Computed values

Calculations on ZrSnO4 [Cmmm] with AFQMC on the volume (against r²SCAN) yield a relative AFQMC correction to the equilibrium volume of -1.3 %.

Calculations on Ga2Te2S [Imm2] with AFQMC on the volume (against r²SCAN+rVV10) yield a relative AFQMC correction to the equilibrium volume of -0.9 %.

With AFQMC on the volume (against r²SCAN), we obtain for ilmenite-type ZnTiO3 [R-3] a relative AFQMC correction to the equilibrium volume of 0.4 %.

Calculations on calcite-type AlBO3 [R-3c] with AFQMC on the volume (against r²SCAN) yield a relative AFQMC correction to the equilibrium volume of 0.4 %.

With AFQMC on the volume (against r²SCAN), we obtain for Ca3SbN [Pm-3m] a relative AFQMC correction to the equilibrium volume of 0.2 %.

With AFQMC on the volume (against r²SCAN), we obtain for GaAl3N4 [Pm] a relative AFQMC correction to the equilibrium volume of 1.0 %.

Calculations on CaY2Te2Se2 [P2/m] with AFQMC on the volume (against r²SCAN) yield a relative AFQMC correction to the equilibrium volume of -1.9 %.

With AFQMC on the volume (against r²SCAN), we obtain for Mg2Ge3O8 [C2/m] a relative AFQMC correction to the equilibrium volume of 0.1 %.

With AFQMC on the volume (against r²SCAN), we obtain for Ag2InBO4 [I-4] a relative AFQMC correction to the equilibrium volume of -0.6 %.

Calculations on CaY2Se2S2 [P2/m] with AFQMC on the volume (against r²SCAN) yield a relative AFQMC correction to the equilibrium volume of -1.8 %.

Calculations on aluminium sulfide (Al2S3) [Imm2] with AFQMC on the volume (against r²SCAN+rVV10) yield a relative AFQMC correction to the equilibrium volume of -0.2 %.

With AFQMC on the volume (against r²SCAN), we obtain for AgAsO2 [C2] a relative AFQMC correction to the equilibrium volume of 0.7 %.